First-principles data

A neutral Ag vacancy (next to 9 Ag and 3 Al) in Ag3Al in C2/c (32-atom cell, Ag-rich) was studied in DFT-PBEsol, where its ΔE_f equals 0.8 eV.

The neutral Liᵢ defect in Sn₂Ti₂ZrS₁₀ in P3m1 (vs. pure elements, 45 atoms/cell) was studied in HSE06+D3(BJ) (remark: doubtful: it includes the strain energy of another functional's geometry), where its ΔE_f equals -1.9 eV.

Within DFT-r2SCAN, a neutral Ta vacancy in TaW6Mo in Cmmm (32-atom cell, from the pure elements) is found to have a ΔE_f of 4.4 eV.

The neutral Rh_{Hf} defect in In₃Rh₂Hf₃ in P31m (vs. pure elements, 48 atoms/cell) was studied in DFT-PBEsol, where its ΔE_f equals 1.3 eV.

The neutral Sn_{Pt} defect (site 2 of 5) in Sn₃Pt₁₂Ti in P4/mmm (vs. pure elements, 32 atoms/cell) was studied in DFT-r2SCAN, where its ΔE_f equals 2.8 eV.

Within DFT-HSE06, the neutral Cᵢ defect in Cu₇Ag in Cmmm (32-atom host supercell, Cu-rich regime) (remark: doubtful: it includes the strain energy of another functional's geometry) is found to have a ΔE_f of 3.0 eV.

The neutral V_{Sc} defect in ZrSc₄N₄ in I4/m (vs. pure elements, 36 atoms/cell) was studied in DFT-r2SCAN, where its ΔE_f equals 4.2 eV.

The neutral Nᵢ defect in Bi₄Rh in C2/m (30-atom host supercell, Rh-rich regime) was studied in PET-OMAD-S (machine-learned potential), where its ΔE_f equals 2.1 eV.

Within DFT (LDA), the neutral Hᵢ defect in Ge₄Si₁₁C in Cm (vs. pure elements, 32 atoms/cell) (remark: doubtful: it includes the strain energy of another functional's geometry) is found to have a ΔE_f of -0.7 eV.

Within BLYP, the neutral Cᵢ defect in ZrHfCSb in P6₃mc (vs. pure elements, 32 atoms/cell) (remark: doubtful: it includes the strain energy of another functional's geometry) is found to have a ΔE_f of 2.4 eV.

Within DFT-PBEsol, the neutral V_{Mn} defect in Zn₂Au₅Mn in Pbam (vs. pure elements, 32 atoms/cell) is found to have a ΔE_f of 0.2 eV.

The neutral V_{Sb} defect in zinc blende indium monoantimonide (32-atom host supercell, Sb-rich regime) was studied in PET-OMat-S (machine-learned potential), where its ΔE_f equals 2.1 eV.

Within DFT-r2SCAN, a neutral Y vacancy in CaY2Cu2Al7 in C2/m (36-atom cell, from the pure elements) is found to have a ΔE_f of 2.8 eV.

The neutral V_{Rh} defect (site 2 of 3) in Ga₃ZnRh₄La₂ in P4̄m2 (vs. pure elements, 30 atoms/cell) was studied in rev-vdW-DF2 (remark: doubtful: it includes the strain energy of another functional's geometry), where its ΔE_f equals 1.6 eV.

The neutral V_{K} defect in rock salt muriate of potash (32-atom host supercell, K-rich regime) was studied in DFT-r2SCAN, where its ΔE_f equals 5.9 eV.

Within DFT-PBEsol, the neutral Oᵢ defect in Ag₂CaSi₂ in I4/mmm (vs. pure elements, 25 atoms/cell) is found to have a ΔE_f of -2.2 eV.

The neutral V_{Si} defect (site 5 of 5) in GeSi₁₁ in P31m (36-atom host supercell, Si-rich regime) was studied in rev-vdW-DF2 (remark: doubtful: it includes the strain energy of another functional's geometry), where its ΔE_f equals 3.2 eV.

Within DFT-r2SCAN, a neutral La interstitial in LaRu2GeP in I4mm (25-atom cell, from the pure elements) is found to have a ΔE_f of 6.3 eV.

A neutral Co vacancy (next to 2 Co and 10 Pt) in Co3Pt13 in Amm2 (32-atom cell, Co-rich) was studied in DFT-r2SCAN, where its ΔE_f equals 0.9 eV.

Within r2SCAN+rVV10, the neutral V_{Ni} defect (6-fold site) in Ni₅Nb in F4̄3m (24-atom host supercell, Nb-rich regime) is found to have a ΔE_f of 1.4 eV.

The neutral V_{O} defect (site 4 of 6) in ordered Hf₀.₇₅Zr₀.₂₅O₂ in Amm2 (vs. pure elements, 24 atoms/cell) was studied in DFT-r2SCAN, where its ΔE_f equals 6.5 eV.

Within r2SCAN+SOC, the neutral V_{Sb} defect (9-fold site) in Cu₆CaSb₄ in P3 (vs. pure elements, 33 atoms/cell) (remark: doubtful: it includes the strain energy of another functional's geometry) is found to have a ΔE_f of 1.1 eV.

Within DFT-HSE06, a neutral Hf vacancy (13-fold site) in Hf5Se4 in I4/m (27-atom cell, Hf-rich) (remark: doubtful: it includes the strain energy of another functional's geometry) is found to have a ΔE_f of 1.4 eV.

Within DFT-HSE06, a neutral Zn vacancy (5-fold site) in Ba2Au4Zn3Ga in P-4m2 (30-atom cell, from the pure elements) (remark: doubtful: it includes the strain energy of another functional's geometry) is found to have a ΔE_f of 0.5 eV.